TPSS gives NaAgCl₂ in P3m1 an electron effective mass of 0.41 m_0.
DFT-PBE gives ScBi₂AlO₆ in R3 an electron effective mass of 0.56 m_0.
mBJ gives NaY₂FeO₆ in R3̄ an electron effective mass of 2.79 m_0.
WC predicts that K₂CaH₂Cl₂ in P4/mmm has an electron effective mass of 0.82 m_0.